Computed values

formula	symmetry	case	method	remark	result
KNaHgTe2	I-4m2	neutral Te-on-Hg antisite, 25-atom cell, from the pure elements	hybrid DFT (HSE06)	doubtful: it includes the strain energy of another functional's geometry	defect formation enthalpy ΔH$_{f}$ 1.05 eV
monoclinic ordered Hf$_{0.8}$Zr$_{0.2}$S$_{0.8}$Se$_{1.2}$	Cm	-	rVV10	without LO-TO splitting	highest Γ-point phonon frequency 297 cm-1
stannite Cu$_{2}$ZnSnS$_{4}$	-	$\mathrm{Ta_{Sn}}$, 1 in 4	DFT (PBEsol)	doubtful: the moment doesn't fit the electron count, so bands are partly filled on this k-mesh	theoretical largest gap near E$_{F}$ 0.298 eV; theoretical HOMO-LUMO energy gap ΔE$_{HL}$ 0.000 eV
orthorhombic Sc$_{4}$As$_{3}$Te	Cmmm	$\mathrm{S_{Te}}$, 1 in 4	hybrid DFT (HSE06)	-	energy of substitution -1.40 eV
tetragonal CaAgF$_{4}$ (calcium silver fluoride)	I4$_{1}$/a	(110) face, 8.1 Å film	DFT (PBEsol)	-	CBM depth below vacuum 7.13 eV
trigonal Ti$_{10}$Sn$_{7}$ intermetallic	P-31m	(10-11) face, 8.7 Å film	DFT-LDA	-	average DOS within approximately ±0.2 eV of the Fermi level 1.173 states/eV per atom
AgAu5Zn3Ga6	P-62m	close pair	PET-OMat-S (machine-learned potential)	-	pairwise interaction energy ΔE$_{int}$ (positive = repulsive) 0.043 eV
purple gold (AuAl$_{2}$)	-	$\mathrm{Pt_{Al}}$, 1 in 16	DFT (r2SCAN)	-	average DOS within approximately ±0.4 eV of the Fermi level 0.329 states/eV per atom
Ca2Cu7Al3	P2/m	-	DFT (r2SCAN)	-	a-axis lattice constant 5.183 Å; unit-cell edge length b 4.074 Å; c 8.929 Å
hexagonal ZrCo$_{3}$Si$_{2}$ (zirconium cobalt silicide)	P6/mmm	$\mathrm{Ge_{Si}}$, 1 in 12	HISS	-	average DOS within approximately ±0.4 eV of the Fermi level 0.274 states/eV per atom
trigonal CsAu$_{3}$S$_{2}$ (cesium gold sulfide)	P-3m1	neutral $\mathrm{O_{i}}$, 36-atom cell	DFT (r2SCAN)	-	max. displacement of host atoms 0.796 Å
triclinic Au$_{3}$Ge$_{2}$ (gold germanide)	P-1	(010) face, 21.0 Å film	vdW-DF3-opt2	-	average DOS within approximately ±0.2 eV of the Fermi level 0.368 states/eV per atom
tetragonal VCo$_{2}$Ge (vanadium cobalt germanide)	I4/mmm	-	DFT (PBEsol)	-	atomic volume 11.5 A^3/atom
tetragonal Au$_{3}$In$_{4}$Sn$_{2}$ intermetallic	I-4m2	(100) face, 9.3 Å film	DFT (PBEsol)	-	surface energy γ 0.65 J/m^2
tetragonal MnIrPtGa intermetallic	I-4m2	neutral $\mathrm{Pt_{Ga}}$, 32-atom cell, from the pure elements	r2SCAN+rVV10	doubtful: it includes the strain energy of another functional's geometry	defect formation enthalpy ΔH$_{f}$ 1.15 eV
monoclinic Na$_{5}$GaGe$_{2}$ (sodium gallium germanide)	P2$_{1}$/m	-	HISS	-	theoretical electronic band gap 0.60 eV